Simulation summary

We ran RPBE on an interstitial C solute at the [1-10] Σ9 (221) symmetric tilt grain boundary in CsCl-type RuAl (one segregated atom for every 0.80 nm² of boundary) (remark: not checked against measurements) and found that its Rice-Wang change in the work of separation per solute atom (negative if embrittling) (solute at its most stable site on either fracture surface) is -0.86 eV. When an O atom (bonded to 2 Ga and 1 Zn; 3.62 Å from the defect) at interstitial H (charge -1; as a hydroxyl; nearest metals Ga at 2.5 Å, Zn at 2.8 Å, In at 2.9 Å, Ga at 3.0 Å and Zn at 3.3 Å) in a-InGaZnO (In:Ga:Zn = 1:1:2) is calculated with HSE06 on r2SCAN geometries (remark: such values missed their lab check; a learned potential made the glass; metals trap two of the electrons, and in HSE06 such forms are almost never as stable as charge +1; includes a lasting rearrangement of the glass), the quadrupole coupling C_Q of ¹⁷O is 4.03 MHz. When rearranged OH-terminated amorphous Al2O3 after adsorption of 7.2 HF/nm² (surface area of 1.11 nm² per cell) is calculated with r2SCAN+rVV10 (remark: a rebuilt layer, which a real surface needn't reach; from a provisional projection; one patch of a glass that a learned potential made), the mean F-Al ICOHP (added F bonded to 1 Al) is -6.91 eV and the mean F-Al bond order ICOBI (added F bonded to 1 Al) is 0.54. We ran r2SCAN meta-GGA on layered hexagonal (held flat) ZnO with Cd on 8.33% of the cation sites (stress-free, one quasi-random Zn44Cd4O48 cell) (remark: not checked against measurements) and found that its energy relative to the wurtzite phase is 114.9 meV per formula unit. We ran r2SCAN+rVV10 on HfCl4 adsorbed on β-Si3N4(0001) with 6.0 OH and 6.0 NH per nm² (1.50 nm² cell) (remark: includes a surface proton's move; the slab has a lower form) and found that its shortest distance from the molecule's Hf to the surface's O is 1.94 Å, its shortest distance from the molecule's Cl to the surface's H is 2.16 Å, its elongation of the molecule's most stretched Hf-Cl bond on adsorption is 8 % and its net Bader charge of the adsorbed molecule is -0.16 e. We ran optB88-vdW//r2SCAN+rVV10 on the reaction [C4H6O2]H* + RuO4 → [C4H6O2]ORuO2(OH)* at a full inhibitor layer of butanoic acid (bound by nPrCOOH + OH* → C4H7O2* + H2O; 3.4 per nm²), less one molecule per cell, on OH-terminated amorphous SiO2 (4.1 OH nm⁻²) (A = 1.45 nm² per cell) (remark: not checked against measurements; one patch of a glass that a learned potential made; the slab has a lower form) and found that its transition-state energy (relative to the separated reactants) is 0.57 eV, its activation barrier (from the adsorbed state) is 1.15 eV and its reaction energy (from the separated reactants to the adsorbed products) is -0.82 eV. When a free-standing 1.19 nm thick (111) film of W in Im-3m (13 atomic layers) is calculated with RPBE on rescaled r2SCAN geometries, the density of states at the Fermi level is 0.555 states/(eV atom). We ran r2SCAN meta-GGA on a Ga atom (neighbours O at 1.83, 1.85 and 1.86 Å; H at 1.70 Å; nearest metal Ga at 2.99 Å; 1.7 Å from the defect) at an O vacancy holding one H (charge +1; as H on metal; the missing O was bonded to 1 In and 2 Ga; nearest metals Ga at 1.7 Å, Ga at 1.9 Å, In at 2.2 Å, Ga at 3.4 Å and In at 3.4 Å) in a-InGaZnO (In:Ga:Zn = 1:4:1) (remark: such values missed their lab check; a learned potential made the glass) and found that its quadrupole coupling C_Q of ⁷¹Ga is -25.8 MHz and its field-gradient asymmetry η is 0.70.